HfNb$_{3}$N$_{4}$ in Pm$\bar{3}$m; PBEsol (remark: doubtful: the cell and its end members may not have kept one structure); energy of mixing from HfN and NbN in the Fm-3m structure 4.374 meV/atom